Simulation summary

When NaCl-type GaN with 6.25% Mg and 2.08% W substitution on the cation sublattice (zero pressure, one Ga44Mg3WN48 SQS) is calculated with HSE06 on r2SCAN+rVV10 geometries (remark: this method missed its lab check), the calculated bandgap (counting any defect levels) is 2.1 eV.

When SiH2Cl2* → SiH2Cl* + Cl* on Si-terminated CoSi2(111) with 4.0 Cp nm⁻² preadsorbed (slab cell with a surface area of 1.49 nm²) is calculated with rev-vdW-DF2 (remark: this method missed its lab check on clean surfaces' barriers; the layer has a lower arrangement that the search missed; the barrier may be too low, as DFT didn't follow the whole path), the activation energy from the adsorbed reactant is 1.73 eV and the apparent activation energy relative to the gas-phase reactant is 1.30 eV.

We ran r2SCAN+rVV10 on a Sn dopant on a Te site in ordered Mg0.75Cd0.25Te in #215 (ordered phase of the alloy) and found that its Bader charge of the Sn atom in charge state +4 is 0.72 e, its Bader charge of the Sn atom in charge state +2 is 0.29 e, its Bader charge of the Sn atom in charge state 0 is -1.02 e, its Bader charge of the Sn atom in charge state -1 is -1.45 e and its Bader charge of the Sn atom in charge state -2 is -1.82 e.

We ran r2SCAN+rVV10 on rescaled rev-vdW-DF2 geometries on subsurface interstitial C under the Al-terminated NiAl(100) surface (1.5 C atoms/nm², most stable site 2.15 to 4.3 Å deep) (remark: the same calculation in rev-vdW-DF2 missed its lab check on pure metals; the clean slab may be magnetic) and found that its C absorption energy relative to CH4(g) − 2 H2(g) (negative if exothermic) is 4.28 eV.

When a P dopant on a Si site neighboring a Si-site vacancy in hafnon (HfSiO4) (charge 0, spin 1/2, about C1 symmetry, nucleus: O with 1 O at 1.31 Å and 2 Hf at 2.18 to 2.29 Å, 1.31 Å from the atom with the most spin) is calculated with hybrid DFT (HSE06), the p-projected spin magnetization within the atom's PAW sphere is 0.207 electrons.

When the gas-phase dissociation BMe2(OPh) → BMe2 + OPh is calculated with CCSD(T)//ωB97X-D3(BJ) (remark: not checked against measurements), the BDE at 0 K is 5.14 eV.

We ran DFT (PBEsol) on the band of the Si-O stretch of OH bonded to Si (mixed with the motion of the slab's own bonds; 2 modes per cell) at the reacting site after the step O-H* + Si(nPr)Cl3 → O-Si(nPr)Cl2* + HCl on (101)-oriented alpha-cristobalite SiO2 with 4.9 Q3 Si-OH surface sites per nm² (1.6 nm² per periodic cell) (remark: not checked against measurements; the product may have lower forms; rough, from few k-points) and found that its IR band intensity per simulation cell (sum over both field directions parallel to the surface) is 110 km/mol.

When single Sr atom on unsupported 1H-phase WS2 monolayer with a W vacancy and three of the S atoms bonded to it also missing, cut from the upper face is calculated with rev-vdW-DF2 on r2SCAN+rVV10 geometries (remark: the same calculation in r2SCAN+rVV10 missed its lab check), the Eb at the lowest-energy site, relative to the free atom (positive = bound) is 3.71 eV, the penetration transition-state energy vs. free atom is -1.73 eV, the relative energy of the deepest site (zero: adatom on pristine sheet) is -2.85 eV and the transition-state energy for passing through the sheet, relative to an adatom on the pristine sheet is -0.87 eV.

We ran DFT (r2SCAN) on a Mn dopant on a Ba site in rhombohedral BaTiO3 and found that its number of unpaired electrons in the +4 charge state is 1, its number of unpaired electrons in the +1 charge state is 4, its local magnetic moment on the Mn atom in charge state +4, within its PAW sphere is 1.26 Bohr magnetons and its local magnetic moment on the Mn atom in charge state +1, within its PAW sphere is 3.65 Bohr magnetons.

We ran DFT (r2SCAN) on an O atom (bonded to 1 Ga and 3 Zn at 1.91 to 2.05 Å) in non-crystalline In–Ga–Zn oxide with [In]:[Ga]:[Zn] = 5:1:6 (quenched sample no. 7, free of defects) (remark: such values missed their lab check; a learned potential made the glass) and found that its ¹⁷O NMR quadrupolar coupling parameter C_Q is 2.57 MHz and its electric-field-gradient (EFG) asymmetry η is 0.64.

When wurtzite AlN with Ca on 16.7% of the cation sites and Si on 16.7% of the cation sites ((0001) film at -3% biaxial strain, one quasi-random Al32Ca8Si8N48 cell, uniform polarization reversal through the layered hexagonal structure) is calculated with DFT (LDA) (remark: not checked against measurements), the polarisation switching barrier is 593.9 meV per formula unit, the energy offset of the reversed-polarization state from the starting state, without dopant migration is -11.1 meV per formula unit and the spontaneous polarization Ps (half the switched charge along c) is 143.6 μC/cm².

We ran hybrid DFT (HSE06) on defect complex of C_O and H near the interface of amorphous HfO2 on amorphous InGa3Zn2O8 (0.1 Å from interface 1 on the amorphous HfO2 side) (remark: one site in one model; its depth differs with its charge) and found that its net spin magnetic moment in charge state +4 is 1 Bohr magnetons and its peak single-atom spin from Hirshfeld population analysis, on C, in the +4 charge state is 0.37 Bohr magnetons.